N12 predicts that Co3Ni2 in R-3m has an electronic DOS in a window of about ±0.2 eV centered on the Fermi energy of 1.229 states/eV per atom, a spin polarization near EF of -76.39 % and a largest single-site spin moment (m_max) of 1.602 Bohr magnetons.
vdW-DF predicts that the (11-20) face of ordered Ti2CGe0.5Sn0.5 in P-6m2 (4.7 Å thick) has an electronic DOS in a window of about ±0.2 eV centered on the Fermi energy of 0.564 states/eV per atom.
HSE06 hybrid DFT predicts that the (001) face of Nb2V2C3 (niobium vanadium carbide) in C2/m (14.9 Å thick) has an electronic DOS in a window of about ±0.2 eV centered on the Fermi energy of 0.354 states/eV per atom.
HISS predicts that the (11-20) face of Mn-Fe-Co compound Mn3Fe2Co2 in R-3m (3.6 Å thick) has an electronic DOS in a window of about ±0.2 eV centered on the Fermi energy of 0.209 states/eV per atom, a spin polarization near EF of -1.93 % and a largest single-site spin moment (m_max) of 4.134 Bohr magnetons.
HSE06 hybrid DFT gives the (001) face of Nb-Pd compound Nb8Pd in Fmmm (13.7 Å thick) an electronic DOS in a window of about ±0.2 eV centered on the Fermi energy of 0.867 states/eV per atom.
DFT (PBEsol) predicts that the (100) face of V-Rh-Ga compound VRh2Ga in I4/mmm (7.8 Å thick) has an electronic DOS in a window of about ±0.2 eV centered on the Fermi energy of 0.861 states/eV per atom, a spin polarization near EF of 1.47 % and a largest single-site spin moment (m_max) of 0.805 Bohr magnetons.
DFT-LDA predicts that the (11-20) face of Ru-Co-Cu compound Ru2CoCu in P-6m2 (7.8 Å thick) has an electronic DOS in a window of about ±0.2 eV centered on the Fermi energy of 1.361 states/eV per atom, a spin polarization near EF of -3.90 % and a largest single-site spin moment (m_max) of 1.580 Bohr magnetons.
r2SCAN meta-GGA gives the (100) face of YRhPO in P4/nmm (11.7 Å thick) an electronic DOS in a window of about ±0.2 eV centered on the Fermi energy of 0.213 states/eV per atom.
mBEEF predicts that a (0001) slab of La-Pt-Zn compound La2Pt6Zn (~12 Å thick, indexed on the ordered crystal's axes) has an electronic DOS in a window of about ±0.2 eV centered on the Fermi energy of 0.239 states/eV per atom.
r²SCAN+rVV10 gives the (010) face of Ca-Mg-Cu compound CaMg5Cu2 in Immm (4.1 Å thick) (remark: doubtful) an electronic DOS in a window of about ±0.2 eV centered on the Fermi energy of 0.766 states/eV per atom.
r2SCAN meta-GGA predicts that the (010) face of PuNiC2 (plutonium nickel carbide) in Amm2 (4.5 Å thick) has an electronic DOS in a window of about ±0.2 eV centered on the Fermi energy of 0.738 states/eV per atom, a spin polarization near EF of 76.08 % and a largest single-site spin moment (m_max) of 5.119 Bohr magnetons.
DFT (PBEsol) predicts that a (110) film of Zr3Fe2Rh (about 9 Å thick ({110} on the underlying cubic axes)) has an electronic DOS in a window of about ±0.2 eV centered on the Fermi energy of 0.764 states/eV per atom and a largest single-site spin moment (m_max) of 0.000 Bohr magnetons.
vdW-DF3-opt1 predicts that the Zr-Ag-In compound Zr5AgIn4 in P4/mmm has an electronic DOS in a window of about ±0.2 eV centered on the Fermi energy of 0.667 states/eV per atom.
DFT (PBEsol) gives the (101) face of Y-Ga compound YGa6 in P4/nbm (11.6 Å thick) (remark: doubtful) an electronic DOS in a window of about ±0.2 eV centered on the Fermi energy of 0.307 states/eV per atom.
DFT (PBEsol) predicts that the (100) face of Ti-Co-Cu compound Ti6CoCu in I4/mmm (4.2 Å thick) has an electronic DOS in a window of about ±0.2 eV centered on the Fermi energy of 1.282 states/eV per atom.
r2SCAN meta-GGA predicts that the (100) face of Ag8As (silver arsenide) in I4/mmm (8.7 Å thick) has an electronic DOS in a window of about ±0.2 eV centered on the Fermi energy of 0.337 states/eV per atom.
DFT-LDA predicts that the (101) face of BaScP (barium scandium phosphide) in P4/nmm (7.8 Å thick) has an electronic DOS in a window of about ±0.2 eV centered on the Fermi energy of 1.186 states/eV per atom.
N12 gives the (110) face of Y-Ir-In compound Y5Ir4In in P4/mmm (9.4 Å thick) (remark: doubtful) an electronic DOS in a window of about ±0.2 eV centered on the Fermi energy of 0.646 states/eV per atom.
DFT (PBEsol) gives the (11-20) face of Co-Pt-Ni compound Co3Pt3Ni in R3m (5.3 Å thick) an electronic DOS in a window of about ±0.2 eV centered on the Fermi energy of 1.319 states/eV per atom, a spin polarization near EF of -58.12 % and a largest single-site spin moment (m_max) of 2.104 Bohr magnetons.
HSE12s gives the (010) face of Ca-Pd-Sn compound Ca3Pd2Sn3 in C2/m (4.6 Å thick) (remark: doubtful) an electronic DOS in a window of about ±0.2 eV centered on the Fermi energy of 0.351 states/eV per atom.
DFT (PBEsol) gives a (100) slab of Hf4Se (hafnium selenide) (around 8 angstroms thick, outermost hafnium swapped out for titanium) an electronic DOS in a window of about ±0.2 eV centered on the Fermi energy of 1.087 states/eV per atom and a spin polarization near EF of -11.07 %.
DFT (PBEsol) gives the Ce-Ru-Sn compound CeRuSn in C2/m an electronic DOS in a window of about ±0.2 eV centered on the Fermi energy of 1.227 states/eV per atom.
rVV10 predicts that an isolated sheet of AgSb2F12 in P-1 (1L) has an electronic DOS in a window of about ±0.2 eV centered on the Fermi energy of 0.355 states/eV per atom.
DFT-LDA gives Y4HfN5 (yttrium hafnium nitride) in I4/m an electronic DOS in a window of about ±0.2 eV centered on the Fermi energy of 0.140 states/eV per atom.
DFT-LDA predicts that an isolated sheet of SnAsSe3 in R3m (1L) has an electronic DOS in a window of about ±0.2 eV centered on the Fermi energy of 0.529 states/eV per atom.
DFT (PBEsol) gives the (001) face of Mn-Ir-Ni compound MnIr2Ni6 in P-1 (21.6 Å thick) (remark: not the ground state) an electronic DOS in a window of about ±0.2 eV centered on the Fermi energy of 1.634 states/eV per atom, a spin polarization near EF of 3.05 % and a largest single-site spin moment (m_max) of 2.598 Bohr magnetons.
rev-vdW-DF2 gives the Nb-W-Mo compound Nb2W2Mo in Fmm2 an electronic DOS in a window of about ±0.2 eV centered on the Fermi energy of 0.547 states/eV per atom.
r²SCAN+SOC predicts that Au6Ag2Ge (gold silver germanide) in Cmmm has an electronic DOS in a window of about ±0.2 eV centered on the Fermi energy of 0.319 states/eV per atom.
DFT (PBEsol) gives a (110) film of GdAl (about 8 Å thick, with In for the outermost Al) an electronic DOS in a window of about ±0.2 eV centered on the Fermi energy of 1.159 states/eV per atom, a spin polarization near EF of -7.43 % and a largest single-site spin moment (m_max) of 6.954 Bohr magnetons.
HSE06 hybrid DFT gives the (010) face of VNi2Ge (vanadium nickel germanide) in P21/m (7.6 Å thick) an electronic DOS in a window of about ±0.2 eV centered on the Fermi energy of 0.405 states/eV per atom.
DFT (PBEsol) gives the (110) face of Sc-W-Ru compound Sc4WRu5 in P4/mmm (8.9 Å thick) an electronic DOS in a window of about ±0.2 eV centered on the Fermi energy of 0.841 states/eV per atom.
rev-vdW-DF2 gives the (11-20) face of ordered Hf0.5Zr0.25Ti0.25N in R-3m (7.9 Å thick) an electronic DOS in a window of about ±0.2 eV centered on the Fermi energy of 0.536 states/eV per atom.